First-principles data

LDA gives iron substituting for gallium (Fe_{Ga}) (site 4 of 5) in InGa₅As₆ (Cm) (x_Fe = 20%) a net spin magnetic moment per cell of 3.064 μB and a maximum local spin moment of 2.491 μB.

SevenNet-l3i5 (machine-learned potential) gives Cu₂InScO₄ (P3̄m1) a formation enthalpy of -1.76 eV/atom.

revPBE predicts that a sheet of Hf3ZrSe8 has a VBM depth below vacuum of 5.71 eV.

PBEsol predicts that GaAl₂P₃ (P3m1) has a volume of 20.3 Å³ per atom.